Calculated properties

Within HSE06, Ta₂WO₈ [No. 8] (remark: without LO-TO splitting) is found to have a highest zone-center phonon frequency of 1015 cm-1.
Cu₂Ag [No. 129] was studied in HSE06 (remark: without LO-TO splitting), where its highest zone-center phonon frequency equals 215 cm-1.
Within PBEsol, NiWSe₄ [No. 13] (remark: without LO-TO splitting) is found to have a highest zone-center phonon frequency of 264 cm-1.
Within PET-OMAD-S (machine-learned potential), Ta₃AlC [No. 63] (at the lattice parameters of Ta₃GaC) (remark: without LO-TO splitting) is found to have a highest zone-center phonon frequency of 714 cm-1.